Crystal  Case  Method  Remark  Film energy relative to the polar orthorhombic phase (Pca2_1) film [meV per formula unit]
polar orthorhombic ZrO2 (space group 29) with cation-site Sc at 6.25% and compensating O vacancies on 1.56% of the O sublattice  film constrained in plane to the (001) net of the polar phase, biaxially strained by +2%, own lowest-energy orientation, alloy modeled by one Zr30Sc2O63 SQS  HSE06 on r2SCAN+rVV10 geometries  not checked against measurements  -14.4
tetragonal polymorph of ZrO2 (P42/nmc)  coherent with the (111) plane of the polar phase at +1% biaxial strain, in its own most stable orientation  DFT (PBEsol)  the same calculation in r2SCAN+rVV10 missed its lab check  25.9
HfO2 (Pca2₁)  coherent with the (011) plane of the polar phase at +2% biaxial strain, in its own most stable orientation  r2SCAN+rVV10  not checked against measurements  0.0
antipolar orthorhombic (Pbca) ZrO2 with Ge on 6.25% of the cation sites  clamped to the polar phase's (111) plane at -2% biaxial strain, in its own lowest orientation, one quasi-random Zr30Ge2O64 cell  DFT (PBEsol)  not checked against measurements  -6.7